Compound	Symmetry	System	Theory	Remark	ΔE_sub [eV]
Sr2Pt3AgSn4	P-4m2	Pd substituting for Pt (4-fold site), 1 in 12	r²SCAN+rVV10	-	0.13
In5P3As2	C2/m	Sn substituting for P (site 2 of 2), 1 in 9	PBEsol	-	0.43
LaAuSb	P6_3/mmc	Sn substituting for Sb (Sn_Sb), site fraction 1/12	BEEF-vdW	doubtful: it includes the strain energy of another functional's geometry	0.59
HfTi4Al2C3	R3m	Mn substituting for Hf (Mn_Hf), site fraction 1/4	r2SCAN	-	1.42
Ga7P4As3	Cm	Hg substituting for Ga (site 7 of 7), 1 in 14	optB86b-vdW	doubtful: it includes the strain energy of another functional's geometry	1.80
La8Bi3Te4Se	R-3m	Mo substituting for Bi, 1 in 6	PET-OMat-S (machine-learned potential)	-	3.91
Y2CI2	R-3m	Si substituting for C (Si_C), site fraction 1/7	rVV10	-	-0.07
Ti6VRh5	C2/m	Ni substituting for Rh (next to 4 Rh, 8 Ti and 2 V), 1 in 15	r2SCAN	-	1.11